Simulation summary

r2SCAN predicts that the Cu(Mg) defect (12-fold site) in Mg6ZnIn2 (P-62m) (1 of 18 replaced) has a density of states within about 0.4 eV of the Fermi level of 0.366 states/eV per atom.

r2SCAN+D4 predicts that Ag substituting for Cu in CuSbF6 (P-31c) (1 in 6) has a density of states within about 0.4 eV of the Fermi level of 0.480 states/eV per atom.